First-principles data

Compound, Space group, System, Method, Remark, Result
MgO, Fm-3m, "interstitial Cu, charge +2, 1 unpaired electron, no free-carrier scattering, 1e20 defects/cm³", HSE06 (partly with r2SCAN force constants) + T-matrix and Boltzmann transport, "the same calculation in r2SCAN missed its lab check on dopants that give free carriers; the defect's scattering is probably a little low; leaves out scattering by the defect's spin or reorientation; may not be converged in the phonon mesh; rough, as an atom is too loosely held to be harmonic", "lattice thermal conductivity suppression (1 − κL/κL,0) at room temperature 49 %; increase in thermal resistivity at room temperature 17 m K/kW"
Ta2Si, I4/mcm, "free-standing 0.41 nm thick (100) film, 4 atomic layers, both faces Si-terminated, 300 K, current along [010]", RPBE on rescaled r2SCAN geometries, not checked against measurements, conductance per unit width in the ballistic limit 2.88 G₀/nm; area-specific ballistic conductance G_bal/A 0.538 ×10¹⁵ S/m²; specific ballistic conductance (G/A) divided by its bulk value 1.34; conductivity relative to bulk at the same constant relaxation time 1.07
monolayer GaSe-type InTe on a polar monolayer of α-In2Se3-type Ga2Se3, -, "√3×√3 on 2×2 cells, rotated by 30°, the polar layer strained to fit, the polar layer's dipole towards GaSe-type InTe, which lies on its fourfold side", optB86b-vdW, not checked against measurements, conduction band offset (GaSe-type InTe's edge minus the polar layer's) -0.269 eV; conduction band edge of GaSe-type InTe relative to the vacuum below the polar layer -5.285 eV
amorphous In-Ga-Zn oxide (In:Ga:Zn = 4:2:3), -, "O atom (bonded to 3 In and 1 Zn; 3.63 Å from the defect) at an O vacancy with one H 3.4 Å away (charge -1; as H on metal; the missing O was bonded to 1 In, 1 Ga and 2 Zn; the metals nearest to the vacant site are In at 1.4 Å, In at 2.1 Å, In at 2.1 Å, Zn at 3.0 Å and Ga at 3.4 Å)", r²SCAN, "not checked against measurements; a learned potential made the glass; metals trap two of the electrons, and in HSE06 such forms are almost never as stable as charge +1; without the cell's charged background, about 0.2 eV higher per unit of positive charge; with the core hole its sign may differ", "ΔEB(O 1s, initial state) with respect to the pristine-film O average -0.14 eV; O 1s BE shift (initial state only, same atom, defective minus pristine) -0.15 eV"
AlN, -, "Ti–H complex (Ti_Al–H_i), charge state -1, total spin 1/2, point group approx. Cs", r2SCAN on HSE06 geometries, -, spin population summed over all Al atoms 0.06 electrons; spin population summed over all H atoms 0.04 electrons; spin population summed over all N atoms 0.09 electrons; spin population summed over all Ti atoms 0.81 electrons
gaseous SeH(NEt2), -, name: (diethylamido)hydridoselenium, binary-encounter-Bethe (BEB) theory on G0W0 levels//ωB97X-D3(BJ), not checked against measurements, energy of the electron-impact ionisation cross-section maximum 69 eV
AlP (F-43m) with Se on 3.12% of the P sites (7.6×10²⁰ cm⁻³), -, "periodic array of neutral dopants, at the undoped r2SCAN lattice, no spin-orbit coupling", TASK on r2SCAN geometries, the same calculation in HSE06 missed its lab check, "calculated ΔEg (undoped host, same electron density, jellium background) -0.049 eV; electron optical mass in the jellium-doped pure host at equal carrier density 0.400 mₑ; unscreened plasma frequency of the undoped host with the same number of electrons in a jellium background 1.62 eV"
the aqueous reaction H2O2 + SiF(OH)2(NHSiH3) → SiH3(NH2) + SiF(OH)2(OOH), -, "undissociated molecules at 1 mol/L in pure water, no explicit solvent", PBE0-D3(BJ)/SMD//B3LYP-D4, checked against only a few measurements, change in Gibbs energy on reaction at 25 °C -1.9 kJ mol⁻¹
V2AlC, P63/mmc, "Mn migration by the vacancy mechanism, on Al's site, paired with a vacancy of Al", optB86b-vdW on r2SCAN geometries, not checked against measurements; activation energies built on it missed their lab check, "migration barrier within the (001) plane 0.91 eV; highest transition-state energy among the impurity hops, referenced to the ground-state impurity–vacancy complex 0.91 eV"
"aqueous conversion of [WF3(OH)(H2O)2] (octahedral, triplet) to [WF3(OH)(H2O)2] (octahedral, singlet)", -, -, LC-ωPBE-D3(BJ)/SMD//B3LYP-D4 with no outer waters, not checked against measurements, Gibbs energy change under standard-state conditions at 25 °C 72.2 kJ mol⁻¹
amorphous In-Ga mixed oxide with a molar In-to-Ga ratio of 2:1, -, "O atom (bonded to 3 In and 1 Ga; 3.04 Å from the defect) at interstitial H (charge -1; as H on metal; nearest metals In at 1.8 Å, In at 2.0 Å, In at 3.0 Å, In at 3.4 Å and Ga at 3.5 Å)", LAK on r2SCAN geometries, "such values missed their lab check; a learned potential made the glass; usually not the lowest form at this charge; includes a lasting rearrangement of the glass; the sign means little, as η is near 1", ¹⁷O quadrupole coupling constant (C_Q) -1.36 MHz
Ru, P6_3/mmc, "unsupported 0.68-nm-thick nanosheet with (11-20) faces, made, slab of 5 atomic layers, ordered Cl adlayer (5 atoms/nm²) on the top surface", RPBE on rescaled r2SCAN geometries, not checked against measurements, "chlorine adsorption energy ΔE_ads per adatom (referenced to ½ Cl2, negative if favorable, without zero-point correction) -2.16 eV"
lone Pt ad-atom on Ag(110), -, -, r2SCAN+rVV10, "this method missed its lab check on barriers; the adatom is metastable, as it's lower once it enters or rearranges the surface", activation energy for adatom hopping in the second easiest direction 2.021 eV; surface exchange barrier 0.258 eV
amorphous In-Ga mixed oxide with a molar In-to-Ga ratio of 3:1, -, hydroxyl's H at interstitial H (charge -1; with two electrons trapped on metals), r²SCAN, "such values missed their lab check, which had only other elements; a learned potential made the glass; most sites may ionize in a larger cell; some sites aren't minima in HSE06; some sites include a lasting rearrangement of the glass; most sites are probably less stable than at charge +1", "magnitude of the ²H NQCC C_Q, 32-site average 0.230 MHz; lowest absolute value of C_Q(²H) across 32 sites 0.098 MHz; maximum magnitude of the ²H quadrupolar coupling constant C_Q over 32 sites 0.300 MHz; 1σ width of the distribution of ²H quadrupolar coupling (C_Q) magnitudes over 32 sites 0.053 MHz; size of the quadrupole coupling C_Q of ²H, mean over the 13 sites where its O is bonded to 2 In 0.245 MHz; avg. absolute ²H QCC (C_Q, 5 sites, attached O bonded to 2 In + 1 Ga) 0.248 MHz"
Ge, -, "substitutional Na (Na_Ge), charge state -3, Na relaxed off-center, resembling an interstitial–vacancy pair, free-carrier scattering neglected", r2SCAN + T-matrix and Boltzmann transport, "this method missed its lab check on dopants that give free carriers; rough, as an atom is too loosely held to be harmonic", defect concentration for a 10% reduction in lattice thermal conductivity at room temperature 3.7e+18 cm^-3; defect concentration for a 50% reduction in lattice thermal conductivity at room temperature 5.7e+19 cm^-3
"aqueous acid hydrolysis of the Si-H bond of Si(SiH3)F2-H, a cluster model of silicon, with H3O⁺", -, "associative pathway, 3 additional explicit waters, etchant concentration 1 mol/L", DLPNO-CCSD(T)/CBS//B3LYP-D4 plus ωB97M-V/SMD solvation, "this method missed its lab check; in ωB97M-V/SMD it lies below a neighboring minimum, so is no barrier from that side; probably too high, as the hydronium must stay beside the bond", "ΔG‡(TS2, H transfer) measured from the separated reactants at 25 °C 76.6 kJ mol⁻¹"